monoclinic hafnium oxide (P2₁/c, monoclinic), F–Y defect pair (F_O–Y_Hf), charge -1, spin 1/2, on the O site with 3 Hf at a mean 2.08 Å, about C1 symmetry, nucleus: Hf with 7 O at 2.04 to 2.24 Å, 3.53 Å from the atom with the most spin
functional: r2SCAN on HSE06 geometries
remark: hardly checked against measurements for such a metal; the orbital term is left out, and may be large; the isotropic part lacks core polarization
isotropic ¹⁷⁷Hf hyperfine coupling a: 10.1 MHz
axial ¹⁷⁷Hf hyperfine coupling b (A∥ = a + 2b): -0.34 MHz